Calculated properties

gaseous SbH2Br, name: bromodihydridoantimony / binary-encounter-Bethe (BEB) theory on Hartree-Fock orbitals with an ωB97M-V threshold (remark: not checked against measurements) / maximum total EI cross section: 9.53 Å² / electron energy at the peak of the ionisation cross section: 56 eV
gaseous GaMe(OAc), name: (acetato)(methyl)gallium / binary-encounter-Bethe (BEB) theory on Hartree-Fock orbitals with an ωB97M-V threshold (remark: not checked against measurements) / maximum total EI cross section: 12.5 Å² / electron energy at the peak of the ionisation cross section: 84 eV
gaseous SnI, name: tin monoiodide / binary-encounter-Bethe (BEB) theory on Hartree-Fock orbitals with an ωB97M-V threshold (remark: not checked against measurements) / maximum total EI cross section: 10.6 Å² / electron energy at the peak of the ionisation cross section: 47 eV
gaseous AlEt2Cl, name: chlorodiethylaluminium / binary-encounter-Bethe (BEB) theory on Hartree-Fock orbitals with an ωB97M-V threshold (remark: not checked against measurements) / maximum total EI cross section: 17.2 Å² / electron energy at the peak of the ionisation cross section: 70 eV
gaseous CaH2, name: calcium dihydride / binary-encounter-Bethe (BEB) theory on Hartree-Fock orbitals with an ωB97M-V threshold (remark: not checked against measurements) / maximum total EI cross section: 6.01 Å² / electron energy at the peak of the ionisation cross section: 40 eV
gaseous SiF2(NH3), name: amminedifluorosilicon / binary-encounter-Bethe (BEB) theory on Hartree-Fock orbitals with an ωB97M-V threshold (remark: not checked against measurements) / maximum total EI cross section: 7.55 Å² / electron energy at the peak of the ionisation cross section: 88 eV
gaseous PbOCl, name: chlorooxolead / binary-encounter-Bethe (BEB) theory on Hartree-Fock orbitals with an ωB97M-V threshold (remark: not checked against measurements; too low, as an outer core shell is left out) / maximum total EI cross section: 8.18 Å² / electron energy at the peak of the ionisation cross section: 70 eV
gaseous SiCl3(NiPr2), name: trichloro(diisopropylamino)silane / binary-encounter-Bethe (BEB) theory on Hartree-Fock orbitals with an ωB97M-V threshold (remark: not checked against measurements) / maximum total EI cross section: 28.6 Å² / electron energy at the peak of the ionisation cross section: 75 eV
gaseous ZnI2, name: zinc diiodide / binary-encounter-Bethe (BEB) theory on Hartree-Fock orbitals with an ωB97M-V threshold (remark: not checked against measurements) / maximum total EI cross section: 13.0 Å² / electron energy at the peak of the ionisation cross section: 56 eV
gaseous Sc(MeCp)3, name: tris(methylcyclopentadienyl)scandium / binary-encounter-Bethe (BEB) theory on Hartree-Fock orbitals with an ωB97M-V threshold (remark: not checked against measurements; Hartree-Fock's electronic state may differ from DFT's) / maximum total EI cross section: 43.9 Å² / electron energy at the peak of the ionisation cross section: 73 eV
gaseous Sn(OH)(dmamp), name: (1-dimethylamino-2-methyl-2-propoxo)(hydroxo)tin / binary-encounter-Bethe (BEB) theory on Hartree-Fock orbitals with an ωB97M-V threshold (remark: not checked against measurements) / maximum total EI cross section: 24.2 Å² / electron energy at the peak of the ionisation cross section: 78 eV
gaseous RhHF2, name: difluorohydridorhodium / binary-encounter-Bethe (BEB) theory on Hartree-Fock orbitals with an ωB97M-V threshold (remark: not checked against measurements; Hartree-Fock's electronic state may differ from DFT's) / maximum total EI cross section: 6.54 Å² / electron energy at the peak of the ionisation cross section: 109 eV